Crystal	Space group	Case	Functional	Formation energy [eV]
tetragonal GeNiPd	P4/nmm	neutral Nᵢ, 24-atom cell, from the pure elements	r²SCAN+rVV10	3.9